Computed values

| formula | space group | system | functional | bulk elastic modulus [GPa] |
|---|---|---|---|---|
| Ti<sub>5</sub>In<sub>3</sub> | No. 65 | constrained to the Ti<sub>5</sub>Mg<sub>3</sub> lattice | DFT-r2SCAN | 110 |